compound, system, method, remark, result
antipolar orthorhombic (Pbca) Hf0.5Zr0.5O2 with Sm on 12.5% of the cation sites and compensating vacancies on 3.12% of the O sites, "stress-free, one quasi-random Hf14Zr14Sm4O62 cell", HSE06 on r2SCAN+rVV10 geometries, not checked against measurements; 4f levels left out, calculated band gap (counting any defect levels) 5.26 eV
exit-channel complex of the gas-phase SiBr4 + AlH(CH3)2 → SiHBr3 + Al(CH3)2Br ligand exchange, singlet state, ωB97X-D3(BJ), -, Si-Br distance (bond that the reaction breaks) 3.62 Å; Si-Br Mayer bond order (bond that the reaction breaks) 0.05; Al-H distance (bond that the reaction breaks) 3.39 Å; Al-H Mayer bond order (bond that the reaction breaks) 0.00; Si-H distance (bond that the reaction forms) 1.46 Å; Si-H Mayer bond order (bond that the reaction forms) 0.93
diamond cubic silicon, "(C_i + C_i) complex, charge -1, spin 1/2, about Cs symmetry, nucleus: Si with 4 Si at 2.31 to 2.36 Å, 3.35 Å from the atom with the most spin, mean of 2 alike", HSE06, -, net spin on the atom (in its Voronoi cell) 0.034 electrons; net s spin on the atom (in its PAW sphere) 0.006 electrons; net p spin on the atom (in its PAW sphere) 0.013 electrons
"Al0.75Sc0.25N (wurtzite), Gd content 12.5% of cation sites", "zero external stress, random alloy modelled by one Al30Sc12Gd6N48 SQS", LDA, not checked against measurements, lattice constant a 3.304 Å; lattice constant c 4.982 Å